Calculated properties

1. GaN, point defect Pt_{Ga}, charge +1, spin 1, about Cs symmetry, nucleus: Pt with 4 N at 1.99 to 2.11 Å, part of the defect and with the most spin: PBEsol on HSE06 geometries (remark: transition-metal guests' couplings missed their lab check; the ground state is unsure; the orbital term is left out, and may be large) axial component (A∥ − A_iso)/2 of the ¹⁹⁵Pt hyperfine tensor -145 MHz
2. MgO (Fm-3m), Pt on Mg's site, charge -1, spin 1/2, about D4h symmetry, nucleus: Pt with 6 O at 2.24 to 2.45 Å, part of the defect and with the most spin: HSE06 (remark: transition-metal guests' couplings missed their lab check; the orbital term is left out, and may be large) axial component (A∥ − A_iso)/2 of the ¹⁹⁵Pt hyperfine tensor -293 MHz